Calculated properties

H interstitial in amorphous InGaZnO4 (cooling rate 270 K/ps), realization no. 1 of the 168-atom cell, electron chemical potential at the CBM, atomic reference ½H2
functional: DD-PBE0
remark: a learned potential made the glass; not checked against measurements
minimum formation energy among the sites for charge +1: -0.54 eV
minimum formation energy across sites in the -1 charge state, excluding non-hydride configurations at -1: 0.15 eV
minimum formation energy across sites in the -1 charge state (O–H configuration with two electrons trapped nearby): -0.20 eV

O vacancy in amorphous Ga–Zn–O with a cation ratio Ga:Zn of 1:1, realization no. 2 of the 162-atom cell, electron chemical potential at the CBM, atomic reference ½O2
functional: HISS
remark: a learned potential made the glass; not checked against measurements
minimum formation energy among the sites for charge +2: 3.57 eV
minimum formation energy among the sites for charge 0: 3.52 eV

hydrogen interstitial in a-In2O3, realization no. 2 of the 180-atom cell, electron chemical potential at the CBM, atomic reference ½H2
functional: HISS
remark: a learned potential made the glass; not checked against measurements
minimum formation energy among the sites for charge +1: -1.46 eV
minimum formation energy across sites in the -1 charge state, excluding non-hydride configurations at -1: 0.72 eV

hydrogen interstitial in a-Ga2O3, realization no. 5 of the 180-atom cell, electron chemical potential at the CBM, atomic reference ½H2
functional: hybrid DFT (HSE06)
remark: a learned potential made the glass; not checked against measurements
minimum formation energy among the sites for charge +1: -0.21 eV
minimum formation energy across sites in the -1 charge state, excluding non-hydride configurations at -1: -0.02 eV